Calculated properties

Si4SnGe3 [Pm-3m]; r2SCAN (remark: doubtful: the cell and its end members may not have kept one structure); enthalpy of mixing ΔH_mix from the Fm-3m end members SiSn and SiGe: 46.28 meV/atom